Computed values

Calculations on Ba2PtAuAs2 (space group #187) with PBE yield a calculated band gap of 0.0 eV.
Calculations on ordered In0.5Al0.5N (space group #6) with PBE yield a mean distance from Al to its 4 nearest neighbours of 1.959 Å.